Compound  Symmetry  Case  Theory  Remark  Highest zone-center phonon [cm-1]  observed
AlInP$_2$  R3m  (11$\bar{2}$0) plane strained biaxially by +3%, remaining dimensions unchanged  DFT (PBEsol)  without LO-TO splitting  405  -
AuCaSi$_3$  I4mm  -  PET-MAD-S 1.6 (machine-learned potential)  without LO-TO splitting  389  -
AlGaCuNi  F$\bar{4}$3m  -  SevenNet-l3i5 (machine-learned potential)  without LO-TO splitting  279  -
tetragonal rutile vanadium dioxide  -  -  HSE12s  without LO-TO splitting  846  VO2 (low-temperature phase, P21/c): highest zone-centre phonon = 710 cm⁻¹ (infrared-active, E perpendicular to a_m, infrared spectroscopy)